Relaxed structures from a DFT study of Si on C's site near the interface of SiO2 on 4H-SiC(1-100)

They can include metastable forms and reference structures, such as a clean host or a free molecule. Learned potentials proposed many of the starting structures, and made any amorphous part.

A periodic cell (C79H4O69Si113, charge -2), relaxed in r2SCAN:
265
Lattice="12.3112 0 0 0 10.0772 0 -0.1149 0.7693 25.09" pbc="T T T"
Si 7.648 5.187 0.149
Si 4.486 5.338 0.163
C 7.764 7.088 0.178
C 1.504 7.173 0.244
C 4.601 7.241 0.157
H 3.054 10.047 0.181
Si 10.574 4.91 0.355
Si 1.42 5.274 0.352
C 10.784 6.89 0.389
Si 6.127 2.809 0.994
C 6.015 4.682 0.987
Si 6.198 7.811 1.037
Si 3.038 2.801 1.133
Si 3.065 7.786 1.131
C 9.293 9.572 1.121
C 6.218 9.713 1.145
C 12.27 4.52 1.234
C 3.009 4.693 1.187
Si 9.265 7.693 1.166
Si 12.278 7.709 1.189
C 12.266 9.61 1.2
C 3.077 9.654 1.208
Si 12.227 2.654 1.268
C 8.965 4.42 1.266
Si 8.38 2.546 1.67
Si 1.522 0.198 2.045
Si 4.648 0.247 2.006
Si 7.824 0.21 2.008
C 1.54 2.086 2.034
C 4.607 2.143 1.978
Si 10.752 0.194 2.101
C 10.74 2.028 2.143
Si 6.125 5.253 2.847
C 6.17 7.158 2.847
Si 9.154 5.209 2.936
Si 3.046 5.267 2.948
C 3.071 7.159 2.925
Si 12.269 5.203 2.965
C -0.005 7.107 2.97
C 9.23 7.112 2.954
Si 1.529 2.718 3.821
Si 4.617 2.741 3.768
Si 10.745 2.696 3.835
C 4.6 4.631 3.8
C 10.722 4.594 3.846
Si 10.759 7.738 3.84
Si 1.529 7.76 3.828
Si 4.631 7.782 3.769
Si 7.697 7.767 3.795
C 1.525 9.648 3.832
C 4.629 9.672 3.797
C 7.717 9.659 3.821
Si 7.738 2.803 3.859
C 1.52 4.609 3.862
C 7.628 4.684 3.882
C 10.758 9.617 3.87
Si -0.015 0.203 4.719
Si 3.079 0.208 4.686
Si 6.173 0.221 4.671
Si 9.231 0.212 4.735
C -0.002 2.097 4.741
C 3.082 2.104 4.693
C 6.158 2.112 4.666
C 9.243 2.099 4.8
Si 1.52 5.239 5.621
Si 10.745 5.234 5.604
Si 4.609 5.251 5.575
Si 7.665 5.279 5.617
C 1.532 7.136 5.622
C 10.762 7.126 5.628
C 4.62 7.151 5.574
C 7.689 7.167 5.609
Si 6.156 2.73 6.442
Si -0.012 2.723 6.493
Si 3.07 2.726 6.461
Si 9.236 2.73 6.524
C -0.027 4.612 6.518
C 3.073 4.616 6.504
C 6.129 4.619 6.488
C 9.215 4.621 6.515
Si -0.016 7.758 6.503
Si 3.08 7.762 6.477
Si 6.155 7.78 6.468
Si 9.228 7.77 6.497
C -0.01 9.646 6.509
C 3.071 9.652 6.48
C 6.157 9.666 6.471
C 9.237 9.654 6.519
C 4.616 2.101 7.328
Si 4.615 10.284 7.342
C 1.526 2.098 7.372
C 7.681 2.103 7.375
C 10.781 2.109 7.434
Si 1.529 10.281 7.37
Si 7.693 10.287 7.368
Si 10.772 10.288 7.4
Si 6.134 5.245 8.242
Si -0.034 5.241 8.289
Si 3.072 5.239 8.282
Si 9.224 5.249 8.276
C -0.02 7.135 8.302
C 3.08 7.135 8.278
C 6.16 7.139 8.252
C 9.228 7.141 8.286
Si 1.51 2.713 9.132
Si 4.614 2.722 9.078
Si 7.678 2.726 9.131
C 7.668 4.614 9.118
Si 4.639 7.75 9.142
C 4.616 9.635 9.124
Si 10.774 2.73 9.203
C 1.508 4.604 9.164
C 4.622 4.611 9.185
C 10.743 4.622 9.234
Si 1.531 7.758 9.156
Si 7.691 7.766 9.154
Si 10.748 7.765 9.19
C 1.522 9.645 9.162
C 7.696 9.652 9.153
C 10.774 9.654 9.189
C 3.075 2.063 9.926
C 6.124 2.086 9.975
C 9.212 2.096 10.041
Si 3.08 10.242 10.007
Si 6.146 10.279 9.998
Si 9.232 10.29 10.049
C 0.009 2.112 10.128
Si -0.005 10.285 10.086
Si 1.5 5.247 10.924
Si 7.662 5.248 10.857
C 1.535 7.138 10.944
C 4.679 7.127 10.938
C 7.694 7.147 10.948
Si 4.661 5.232 10.988
Si 10.732 5.271 11.031
C 10.728 7.163 11.007
Si 3.053 2.711 11.619
Si 6.081 2.687 11.722
Si 9.224 2.697 11.809
C 3.048 4.598 11.76
C 9.134 4.575 11.797
Si 3.126 7.708 11.781
Si -0.014 7.772 11.819
Si 6.188 7.813 11.837
C 3.091 9.58 11.8
C 6.152 9.687 11.773
C 9.233 9.704 11.844
Si 0.001 2.763 11.936
C 6.219 4.56 11.873
C -0.03 4.659 11.943
Si 9.191 7.828 11.877
C -0.004 9.635 11.887
C 4.53 2.101 12.609
C 7.617 2.124 12.647
C 1.627 2.059 12.657
C 10.751 2.092 12.733
Si 1.581 10.232 12.685
Si 4.606 10.286 12.66
Si 7.663 10.335 12.682
Si 10.774 10.293 12.789
O 8.705 4.949 13.175
O 3.297 6.934 13.239
O -0.059 7.11 13.325
Si 7.159 4.452 13.533
Si 3.001 5.344 13.461
O 6.397 7.501 13.47
O 8.991 7.566 13.513
Si 0.094 5.511 13.624
H 10.685 2.478 13.76
O 7.317 2.84 13.903
O 2.132 2.524 13.964
Si 3.774 2.78 14.139
H 4.637 9.828 14.066
O 1.576 5.259 14.212
O 1.722 9.725 14.219
O 7.626 9.721 14.2
O 4.008 4.408 14.346
Si 7.674 8.09 14.34
O 10.818 9.791 14.353
O 11.394 5.08 14.81
O 6.631 5.119 14.872
O 4.196 2.08 15.509
O 2.812 7.749 15.717
Si 1.762 8.991 15.652
O 7.678 7.791 15.93
O 0.246 8.475 15.938
Si 11.201 9.375 15.875
Si 11.333 4.658 16.372
Si 6.095 5.158 16.392
O 11.033 3.068 16.454
O 5.072 6.416 16.465
O 9.978 8.658 16.619
O 11.579 0.597 16.732
O 2.267 10.093 16.741
Si 3.979 7.53 16.834
Si 4.18 2.836 16.941
O 5.471 3.784 16.978
O 2.944 3.864 17.116
O 0.439 4.92 17.148
O 10.106 5.411 17.081
O 4.609 9.029 17.118
O 7.407 5.27 17.271
Si 8.526 8.312 17.253
Si 11.713 1.993 17.46
O 0.939 2.416 17.726
Si 3.555 10.141 17.739
Si 1.52 3.924 17.865
O 4.142 1.565 17.954
Si 8.79 5.49 18.026
O 7.781 9.584 17.965
O 3.207 7.095 18.191
O 8.698 7.103 18.35
O 11.022 2.01 18.901
O 8.859 4.286 19.12
O 3.114 9.573 19.19
O 1.783 4.334 19.398
Si 7.967 10.129 19.524
Si 3.269 7.987 19.552
O 7.786 1.714 19.732
O 9.524 9.727 19.723
O 4.742 7.758 20.136
Si 8.476 3.163 20.277
O 11.661 8.106 20.333
O 2.024 7.534 20.434
Si 11.232 2.057 20.516
O 6.944 9.234 20.454
Si 10.614 9.272 20.841
O 0.148 3.019 20.939
Si 1.138 4.299 20.891
O 9.819 2.651 21.01
O 0.324 5.695 21.084
Si 0.561 7.304 21.08
Si 6.045 7.989 21.07
O 11.495 10.637 21.073
O 6.778 6.549 21.174
O 7.676 4.076 21.375
O 2.355 4.112 21.97
O 9.707 8.778 22.042
Si 7.717 5.568 22.095
O 9.149 6.34 22.09
O 5.455 8.279 22.531
O 0.629 7.904 22.56
O 2.936 8.96 23.098
Si 9.394 7.62 23.182
Si 2.676 4.522 23.513
Si 4.472 8.931 23.618
O 7.259 5.422 23.66
O 4 5.475 23.739
Si 1.412 8.779 23.655
O 0.813 10.317 23.695
O 5.004 10.479 23.698
Si 10.491 3.799 23.799
O 10.541 0.777 23.851
O 7.662 0.977 23.877
O 1.365 5.396 23.931
O 8.01 8.282 23.893
O 10.737 8.039 24.079
H 9.312 6.355 24.265
Si 6.166 1.168 24.536
Si 11.986 0.98 24.583
Si 9.126 1.192 24.577
O 5.808 2.756 24.63
O 9.286 2.842 24.597
O 2.821 3.272 24.574
O 12.084 2.674 24.79

A periodic cell (C79H4O69Si113), relaxed in r2SCAN:
265
Lattice="12.3112 0 0 0 10.0772 0 -0.1149 0.7693 25.09" pbc="T T T"
Si 7.628 5.171 0.147
Si 4.492 5.323 0.139
C 4.58 7.2 0.119
C 7.767 7.072 0.176
C 1.502 7.194 0.219
H 3.033 10.039 0.164
Si 10.809 5.19 0.305
Si 1.485 5.31 0.303
C 10.786 7.052 0.335
Si 5.858 2.779 0.921
C 6.029 4.644 0.989
Si 6.144 7.743 1.015
Si 2.983 2.797 1.124
Si 9.433 2.78 1.051
C 9.212 4.607 1.065
Si 3.057 7.778 1.114
C 6.135 9.605 1.104
C 9.245 9.603 1.129
Si 0.036 2.653 1.152
C 0.01 4.544 1.167
C 3.028 4.691 1.175
Si 9.249 7.73 1.164
Si 12.303 7.777 1.166
C 3.045 9.639 1.188
C 12.26 9.646 1.184
Si 1.51 0.203 2.041
Si 4.596 0.209 2
C 1.535 2.092 2.046
C 4.487 2.113 1.978
Si 7.621 2.113 1.985
Si 10.743 0.187 2.076
C 10.828 2.086 2.059
Si 7.678 10.027 2.062
C 6.151 7.115 2.837
Si 6.106 5.219 2.858
Si 9.2 5.216 2.897
Si 12.293 5.208 2.941
Si 3.05 5.262 2.939
C 9.22 7.108 2.932
C 12.294 7.111 2.929
C 3.061 7.151 2.907
Si 1.52 2.716 3.825
Si 4.578 2.717 3.786
Si 10.754 2.709 3.828
C 1.519 4.606 3.841
C 4.591 4.605 3.797
C 10.736 4.595 3.81
C 7.654 4.662 3.829
Si 7.672 7.698 3.827
Si 10.754 7.74 3.825
Si 1.52 7.756 3.818
Si 4.613 7.762 3.771
C 1.509 9.644 3.821
C 10.743 9.634 3.843
C 4.607 9.657 3.792
C 7.676 9.563 3.87
Si 7.666 2.798 4.029
Si 3.058 0.194 4.696
Si 6.137 0.188 4.707
Si 9.207 0.18 4.733
Si 12.287 0.194 4.721
C -0.022 2.091 4.717
C 3.054 2.09 4.702
C 6.093 2.088 4.744
C 9.237 2.084 4.77
Si 1.511 5.235 5.616
Si 4.596 5.235 5.581
Si 10.741 5.232 5.595
Si 7.665 5.256 5.615
C 1.517 7.129 5.604
C 4.606 7.134 5.566
C 7.674 7.126 5.617
C 10.75 7.125 5.604
Si -0.03 2.714 6.493
Si 3.048 2.713 6.477
Si 6.11 2.71 6.498
Si 9.232 2.711 6.531
C 3.058 4.604 6.495
C 6.122 4.599 6.476
C 9.213 4.602 6.494
C 12.272 4.604 6.499
Si -0.027 7.75 6.501
Si 3.064 7.75 6.48
Si 6.136 7.757 6.482
Si 9.215 7.754 6.499
C -0.027 9.638 6.498
C 3.053 9.639 6.479
C 6.134 9.641 6.486
C 9.22 9.64 6.51
C 1.502 2.087 7.365
C 4.579 2.084 7.356
C 7.668 2.088 7.37
C 10.767 2.095 7.426
Si 1.511 10.269 7.377
Si 4.591 10.267 7.363
Si 7.675 10.27 7.379
Si 10.757 10.273 7.405
Si 6.123 5.232 8.246
Si 3.058 5.23 8.285
Si 9.214 5.236 8.275
Si 12.265 5.233 8.287
C -0.035 7.126 8.289
C 3.065 7.125 8.27
C 6.145 7.124 8.252
C 9.216 7.129 8.277
Si 1.49 2.704 9.138
Si 4.59 2.711 9.103
Si 7.666 2.714 9.139
C 7.658 4.602 9.109
C 4.598 9.622 9.131
Si 10.76 2.72 9.208
C 1.493 4.595 9.155
C 4.609 4.6 9.179
C 10.732 4.612 9.223
Si 1.517 7.75 9.157
Si 4.623 7.738 9.15
Si 7.678 7.755 9.159
Si 10.735 7.755 9.192
C 1.505 9.636 9.159
C 7.683 9.64 9.153
C 10.76 9.643 9.184
C 3.05 2.053 9.932
C 6.111 2.076 9.975
C 9.2 2.086 10.037
Si 3.062 10.233 10.019
Si 6.13 10.269 10.005
C -0.008 2.104 10.126
Si -0.019 10.277 10.093
Si 9.219 10.279 10.057
Si 1.486 5.241 10.925
Si 7.649 5.24 10.858
C 1.521 7.132 10.937
C 4.665 7.118 10.937
C 7.683 7.138 10.944
Si 4.648 5.225 10.993
Si 10.722 5.264 11.03
C 10.716 7.156 11.002
Si 3.035 2.704 11.629
Si 6.069 2.68 11.729
Si 9.212 2.69 11.811
C 3.034 4.592 11.757
C 9.123 4.567 11.789
Si 3.111 7.702 11.784
Si -0.026 7.77 11.818
Si 6.175 7.805 11.839
C 3.074 9.573 11.804
C 6.139 9.679 11.773
C 9.222 9.698 11.847
Si -0.012 2.76 11.944
C 6.208 4.554 11.87
C -0.042 4.655 11.937
Si 9.178 7.821 11.883
C -0.017 9.632 11.889
C 4.516 2.093 12.605
C 7.605 2.119 12.646
C 1.612 2.054 12.666
C 10.737 2.091 12.731
Si 1.568 10.226 12.698
Si 4.592 10.279 12.664
Si 7.65 10.33 12.686
Si 10.763 10.294 12.799
O 8.698 4.946 13.162
O 3.281 6.929 13.239
O 12.246 7.111 13.321
Si 7.154 4.45 13.536
Si 2.99 5.337 13.464
O 6.382 7.49 13.467
O 8.975 7.561 13.515
Si 0.083 5.512 13.622
H 10.668 2.478 13.758
O 7.307 2.837 13.9
O 2.123 2.522 13.968
Si 3.767 2.774 14.14
H 4.626 9.819 14.068
O 1.563 5.249 14.208
O 1.716 9.719 14.229
O 7.61 9.714 14.2
O 4.005 4.403 14.338
Si 7.655 8.084 14.343
O 10.819 9.822 14.369
O 11.374 5.092 14.799
O 6.649 5.122 14.881
O 4.204 2.071 15.502
O 2.788 7.739 15.736
Si 1.752 8.994 15.669
O 7.645 7.794 15.934
Si 11.181 9.4 15.896
O 0.229 8.507 15.964
O 11.015 3.087 16.439
Si 11.323 4.677 16.361
Si 6.1 5.159 16.398
O 5.067 6.408 16.46
O 9.947 8.663 16.602
O 11.511 0.605 16.804
Si 3.977 7.524 16.831
O 2.268 10.091 16.76
Si 4.189 2.834 16.931
O 5.478 3.781 16.974
O 2.946 3.858 17.088
O 0.437 4.928 17.13
O 10.107 5.442 17.081
O 4.613 9.023 17.103
Si 8.499 8.337 17.242
O 7.403 5.269 17.298
Si 11.691 2.03 17.462
O 0.929 2.421 17.708
Si 3.574 10.144 17.733
Si 1.522 3.926 17.829
O 4.156 1.568 17.95
Si 8.794 5.525 18.023
O 7.757 9.623 17.952
O 3.229 7.095 18.209
O 8.679 7.136 18.354
O 11.02 2.149 18.92
O 8.901 4.35 19.156
O 3.17 9.581 19.201
O 1.796 4.337 19.366
Si 8.009 10.19 19.485
Si 3.322 7.998 19.554
O 9.588 9.787 19.588
O 7.88 1.772 19.77
O 4.815 7.755 20.117
Si 8.558 3.226 20.311
O 11.686 8.142 20.322
Si 11.276 2.146 20.521
O 2.08 7.578 20.472
O 7.009 9.299 20.463
Si 10.669 9.364 20.712
Si 1.189 4.334 20.862
O 0.191 3.07 21.006
Si 6.11 8.037 21.04
O 11.544 10.7 21.016
O 9.896 2.757 21.101
O 0.366 5.726 21.059
Si 0.598 7.333 21.061
O 6.948 6.65 21.19
O 7.782 4.158 21.428
O 2.418 4.139 21.933
O 9.659 8.973 21.906
Si 7.803 5.632 22.134
O 9.236 6.422 22.344
O 5.487 8.26 22.51
O 0.598 7.906 22.56
Si 9.367 7.899 23.043
O 2.937 8.934 23.061
Si 2.717 4.512 23.477
Si 1.414 8.789 23.619
Si 4.471 8.898 23.57
O 4.072 5.419 23.734
O 7.301 5.453 23.681
O 0.811 10.315 23.672
O 4.992 10.447 23.659
O 10.54 0.817 23.862
O 7.655 0.999 23.877
O 1.445 5.444 23.889
O 7.991 8.267 23.876
H 10.769 5.514 23.994
O 10.648 8.147 24.011
Si 12.016 1.035 24.549
Si 6.139 1.123 24.51
Si 9.122 1.219 24.567
O 5.729 2.712 24.581
O 2.812 3.276 24.567
O 9.312 2.852 24.662
O -0.056 2.654 24.76

A periodic cell (C79H4O69Si113, charge +1, net moment 1 μB), relaxed in r2SCAN:
265
Lattice="12.3112 0 0 0 10.0772 0 -0.1149 0.7693 25.09" pbc="T T T"
Si 7.603 5.179 0.126
Si 4.477 5.333 0.128
C 4.573 7.207 0.113
C 7.762 7.072 0.169
C 1.493 7.19 0.213
H 3.028 10.039 0.156
Si 10.804 5.168 0.304
Si 1.48 5.308 0.295
C 10.768 7.035 0.337
Si 5.85 2.8 0.873
C 6.018 4.652 0.977
Si 6.138 7.745 1.008
Si 0.042 2.652 1.144
Si 2.983 2.802 1.109
Si 9.479 2.795 1.051
C 9.172 4.59 1.085
Si 3.05 7.778 1.109
C 6.136 9.616 1.094
C 9.242 9.588 1.125
C 0 4.536 1.167
C 3.022 4.691 1.171
Si 9.238 7.715 1.168
Si 12.3 7.765 1.167
C 3.042 9.64 1.18
C 12.252 9.639 1.176
Si 1.508 0.195 2.039
Si 4.593 0.205 1.995
C 1.535 2.087 2.041
C 4.505 2.114 1.967
Si 7.578 2.115 2.013
Si 10.742 0.165 2.078
C 10.81 2.072 2.07
Si 7.685 10.013 2.051
C 6.153 7.12 2.828
Si 6.101 5.226 2.856
Si 9.199 5.224 2.92
Si 12.294 5.209 2.946
Si 3.047 5.265 2.937
C 9.221 7.108 2.933
C 12.294 7.109 2.928
C 3.06 7.152 2.901
Si 1.525 2.718 3.825
Si 4.58 2.725 3.78
Si 10.761 2.713 3.848
C 1.52 4.606 3.837
C 4.592 4.609 3.791
C 10.737 4.595 3.811
C 7.653 4.674 3.834
Si 7.671 7.7 3.826
Si 10.758 7.739 3.832
Si 1.523 7.756 3.82
Si 4.611 7.764 3.77
C 1.509 9.644 3.815
C 10.744 9.633 3.842
C 4.609 9.659 3.784
C 7.68 9.573 3.861
Si 7.696 2.827 4.058
Si -0.02 0.193 4.724
Si 3.06 0.195 4.695
Si 6.138 0.186 4.704
Si 9.212 0.18 4.739
C -0.016 2.09 4.714
C 3.061 2.091 4.692
C 6.106 2.089 4.718
C 9.247 2.087 4.776
Si 1.514 5.237 5.618
Si 4.597 5.239 5.581
Si 10.745 5.236 5.605
Si 7.667 5.268 5.626
C 1.519 7.131 5.6
C 4.609 7.137 5.56
C 7.676 7.136 5.613
C 10.753 7.127 5.603
Si -0.023 2.717 6.497
Si 3.052 2.717 6.475
Si 6.122 2.718 6.499
Si 9.241 2.717 6.545
C 3.062 4.607 6.49
C 6.125 4.604 6.471
C 9.215 4.607 6.494
C 12.277 4.606 6.498
Si -0.022 7.752 6.505
Si 3.067 7.752 6.481
Si 6.137 7.762 6.483
Si 9.22 7.759 6.504
C -0.023 9.641 6.495
C 3.057 9.642 6.472
C 6.138 9.647 6.479
C 9.223 9.644 6.507
C 4.588 2.087 7.343
C 1.509 2.09 7.36
C 7.673 2.092 7.367
C 10.774 2.098 7.425
Si 1.516 10.272 7.378
Si 4.594 10.269 7.362
Si 7.679 10.273 7.381
Si 10.763 10.276 7.409
Si 6.126 5.237 8.249
C 6.148 7.129 8.247
Si 3.061 5.233 8.287
Si 9.218 5.242 8.282
Si 12.269 5.237 8.291
C -0.031 7.129 8.287
C 3.069 7.128 8.265
C 9.22 7.133 8.274
Si 1.496 2.708 9.139
Si 4.596 2.716 9.101
Si 7.67 2.719 9.144
C 7.662 4.606 9.107
C 4.602 9.626 9.125
C 7.686 9.644 9.149
Si 10.766 2.724 9.213
C 1.497 4.598 9.152
C 4.612 4.604 9.174
C 10.736 4.616 9.221
Si 4.626 7.742 9.15
Si 1.521 7.753 9.158
Si 7.681 7.759 9.161
Si 10.74 7.759 9.195
C 1.509 9.64 9.156
C 10.764 9.647 9.182
C 3.057 2.056 9.925
C 6.115 2.08 9.97
C 9.204 2.09 10.035
Si 3.066 10.236 10.018
Si 6.134 10.273 10.006
C -0.003 2.107 10.123
Si -0.015 10.28 10.095
Si 9.223 10.283 10.059
Si 1.49 5.244 10.927
Si 7.652 5.244 10.86
C 1.525 7.135 10.933
C 4.668 7.122 10.933
C 7.686 7.142 10.941
Si 4.652 5.229 10.994
Si 10.726 5.268 11.034
C 10.719 7.16 11
Si 3.041 2.708 11.627
Si 6.072 2.683 11.729
Si 9.216 2.694 11.813
C 3.039 4.595 11.753
C 9.127 4.571 11.788
Si 3.115 7.705 11.784
Si -0.022 7.774 11.818
Si 6.178 7.809 11.838
C 3.079 9.576 11.8
C 6.143 9.682 11.77
C 9.225 9.701 11.844
Si -0.006 2.764 11.946
C 6.211 4.557 11.867
C -0.037 4.659 11.935
Si 9.181 7.825 11.884
C -0.013 9.635 11.886
C 4.52 2.095 12.601
C 7.609 2.121 12.644
C 1.617 2.056 12.663
C 10.742 2.094 12.73
Si 1.572 10.229 12.698
Si 4.596 10.282 12.664
Si 7.653 10.333 12.687
Si 10.767 10.297 12.8
O 8.7 4.95 13.159
O 3.287 6.931 13.235
O -0.06 7.115 13.318
Si 7.157 4.454 13.538
Si 2.995 5.34 13.465
O 6.384 7.492 13.462
O 8.977 7.563 13.512
Si 0.087 5.516 13.623
H 10.673 2.481 13.757
O 7.309 2.84 13.896
O 2.129 2.526 13.963
Si 3.773 2.776 14.14
H 4.63 9.819 14.066
O 1.566 5.251 14.205
O 1.72 9.718 14.225
O 7.611 9.716 14.198
O 4.011 4.405 14.334
Si 7.656 8.085 14.342
O 10.82 9.82 14.366
O 11.373 5.095 14.793
O 6.646 5.126 14.878
O 4.212 2.07 15.498
O 2.791 7.74 15.734
Si 1.754 8.994 15.668
O 7.645 7.794 15.931
Si 11.182 9.399 15.894
O 0.23 8.508 15.961
O 11.013 3.092 16.435
Si 11.324 4.681 16.357
Si 6.101 5.159 16.398
O 5.069 6.408 16.463
O 9.947 8.664 16.6
O 11.51 0.607 16.799
Si 3.978 7.524 16.83
O 2.269 10.094 16.756
Si 4.194 2.832 16.929
O 5.481 3.781 16.975
O 2.948 3.854 17.079
O 0.441 4.931 17.119
O 10.114 5.45 17.081
O 4.613 9.022 17.107
Si 8.499 8.338 17.238
O 7.41 5.268 17.29
Si 11.688 2.032 17.455
O 0.925 2.423 17.707
Si 3.574 10.146 17.73
Si 1.524 3.927 17.816
O 4.158 1.569 17.949
O 7.755 9.624 17.947
Si 8.797 5.53 18.017
O 3.227 7.094 18.209
O 8.677 7.139 18.353
O 11.013 2.147 18.914
O 8.904 4.358 19.156
O 3.165 9.584 19.2
O 1.795 4.342 19.355
Si 3.316 8.002 19.548
Si 8.004 10.195 19.476
O 9.581 9.789 19.592
O 7.877 1.776 19.763
O 4.805 7.759 20.127
Si 8.559 3.227 20.298
O 11.68 8.143 20.316
Si 11.272 2.148 20.511
O 2.076 7.582 20.474
O 7.006 9.306 20.462
Si 10.669 9.368 20.704
Si 1.183 4.334 20.844
O 0.187 3.071 21.001
Si 0.592 7.331 21.047
Si 6.106 8.046 21.031
O 11.541 10.704 21.017
O 9.893 2.758 21.099
O 0.36 5.725 21.054
O 6.947 6.659 21.19
O 7.781 4.155 21.424
O 2.412 4.141 21.923
O 9.672 8.979 21.916
Si 7.799 5.63 22.116
O 9.234 6.416 22.349
O 5.495 8.273 22.513
O 0.584 7.897 22.556
Si 9.368 7.895 23.032
O 2.925 8.929 23.056
Si 2.709 4.512 23.46
Si 1.401 8.783 23.605
Si 4.46 8.898 23.556
O 4.06 5.424 23.729
O 7.297 5.449 23.672
O 0.797 10.31 23.667
O 4.962 10.455 23.66
O 10.521 0.837 23.861
O 7.639 0.969 23.86
O 1.432 5.433 23.889
O 8.001 8.275 23.88
H 10.724 5.471 23.999
O 10.648 8.12 24.017
Si 12.005 1.03 24.541
Si 6.126 1.118 24.49
Si 9.095 1.178 24.562
O 5.745 2.717 24.554
O 2.812 3.277 24.557
O 9.203 2.826 24.714
O -0.085 2.655 24.759
